Computed values

C4H14Br4N2Pb (space group P-1), (001) surface, ending in half a plane of Pb over 2 Br, 2 H, 2 H and 2 N, from the bulk band edges by HSE06 hybrid DFT -> EA 2.18 eV
WZ AlAs, vanadium on the Al site by r²SCAN with HSE06 band edges -> (+/0) defect level above the top of the valence band 0.06 eV, donor ionization energy (+/0) 2.34 eV, acceptor ionization energy (0/-) 1.71 eV, (0/-) defect level below the bottom of the conduction band 0.69 eV
wurtzite AlSb (space group P6₃mc), neutral point defect V_Sb, at the Sb-rich extreme by r²SCAN+rVV10 -> formation energy without structural relaxation 4.30 eV
4H-SiC (space group P6₃mc), (Ge_Si–P_Si) defect complex by HSE06 hybrid DFT -> total magnetic moment in charge state +1 0 Bohr magnetons